DFT results

| formula | space group | method | result |
|---|---|---|---|
| In4S3 | Pnnm | r²SCAN+rVV10 | ⟨V_Bader⟩(In) 23.3 Å3; ⟨V_Bader⟩(S) 28.0 Å3 |
| ordered Pd2Sb0.5As0.5 | Cmc2_1 | r²SCAN | ⟨V_Bader⟩(Pd) 16.5 Å3; ⟨V_Bader⟩(Sb) 18.8 Å3; ⟨V_Bader⟩(As) 14.9 Å3 |
| C20H24N8O6S6 | P-1 | r²SCAN+rVV10 | ⟨V_Bader⟩(C) 10.1 Å3; ⟨V_Bader⟩(H) 4.5 Å3; ⟨V_Bader⟩(O) 17.1 Å3; ⟨V_Bader⟩(N) 16.1 Å3; ⟨V_Bader⟩(S) 18.3 Å3 |
| YHf2In4 | I4/mmm | r²SCAN | ⟨V_Bader⟩(Y) 18.3 Å3; ⟨V_Bader⟩(Hf) 18.5 Å3; ⟨V_Bader⟩(In) 27.3 Å3 |
| Ba8Sr6Ni | R-3 | r²SCAN | ⟨V_Bader⟩(Ba) 52.8 Å3; ⟨V_Bader⟩(Sr) 69.8 Å3; ⟨V_Bader⟩(Ni) 43.0 Å3 |
| Zn5GaAl6 | P2/m | r²SCAN | ⟨V_Bader⟩(Zn) 16.6 Å3; ⟨V_Bader⟩(Ga) 19.1 Å3; ⟨V_Bader⟩(Al) 13.9 Å3 |
| Cs2TlTiOF5 | I4mm | r²SCAN | ⟨V_Bader⟩(Cs) 34.7 Å3; ⟨V_Bader⟩(Tl) 26.9 Å3; ⟨V_Bader⟩(Ti) 6.8 Å3; ⟨V_Bader⟩(O) 16.9 Å3; ⟨V_Bader⟩(F) 15.3 Å3 |
| CaLaZn10 | Pmmm | r²SCAN | ⟨V_Bader⟩(Ca) 14.3 Å3; ⟨V_Bader⟩(La) 22.6 Å3; ⟨V_Bader⟩(Zn) 17.3 Å3 |